{"formula": "rhombohedral ordered Cs0.5Na0.5SnBr3", "sg": "R3", "xc": "r²SCAN + spin-orbit coupling", "valence-band spin splitting Δv [meV]": 5, "linear-in-k valence-band spin-splitting parameter [eV Å]": 0.25, "spin splitting ΔCB [meV]": 360, "conduction-band spin-splitting coefficient α [eV Å]": 1.7}